Simulation summary

Formula; Case; Functional; Remark; Thermodynamic charge transition level ε(+3/+2) above the valence-band maximum of bixbyite In₂O₃ [eV]; Thermodynamic charge transition level ε(+2/+1) above the valence-band maximum of bixbyite In₂O₃ [eV]
C-for-O substitution with H introduced near the bixbyite In₂O₃(001)/amorphous Al₂O₃ heterointerface; within non-crystalline Al₂O₃, 0.4 Å from interface no. 1; TASK; "one site in one model; a metastable level in HSE06; includes a wider rearrangement of the stack; the same calculation in HSE06 missed its lab check"; 1.91; 2.20